Calculated properties

ScAl3O6 in P-3m1, at 12 GPa | PBE | hole mass (harmonic mean over directions) 0.826 m_e
Zn2SiO4 in Fd-3m, cubic, on the lattice of Ni2SiO4 | PBEsol | hole mass (harmonic mean over directions) 1.103 m_e
TiSnMg2O6 in P4mm, tetragonal | PBEsol | hole mass (harmonic mean over directions) 4.164 m_e
B6N5P in R32, rhombohedral, at 2 GPa | optB88-vdW | hole mass (harmonic mean over directions) 0.467 m_e
Zn4S2SeTe in Pmm2, orthorhombic, -2% biaxial strain in the (010) plane | TPSS (remark: doubtful) | hole mass (harmonic mean over directions) 0.308 m_e
TiSiO4 in Cmmm | PBEsol | hole mass (harmonic mean over directions) 1.782 m_e | shear modulus (Hill average) 149.7 GPa | Young's modulus (Hill average) 375.9 GPa | Poisson's ratio (Hill average) 0.256 | longitudinal speed of sound in a polycrystal 10.36 km/s
SnHfO4 in Cmmm, orthorhombic | LDA | hole mass (harmonic mean over directions) 1.637 m_e
Li4ZrTiSi2O10 in P4mm, +1.2% biaxial strain in the (001) plane | RPBE | hole mass (harmonic mean over directions) 1.587 m_e
Ta2AgLiO6 in R3, rhombohedral, -0.5% biaxial strain in the (0001) plane | PBEsol (remark: doubtful) | hole mass (harmonic mean over directions) 1.800 m_e
Mo4S6SeTe in Pm | LDA | hole mass (harmonic mean over directions) 0.888 m_e
SnSe2, sheet | PBEsol | hole mass (harmonic mean over directions) 0.341 m_e
Sr2HfTiO6 in Pmm2, +3% biaxial strain in the (001) plane | PBEsol (remark: doubtful) | hole mass (harmonic mean over directions) 1.452 m_e